Simulation summary

* monoclinic TlLaP2S6 (space group P21/c): r2SCAN+rVV10 shifted to the HSE06 gap static index of refraction (electronic only) 2.45, ion-clamped dielectric constant 6.00, real part of the complex refractive index at 589 nm 2.58, long-wavelength birefringence 0.113, 589 nm birefringence 0.127, V-number 15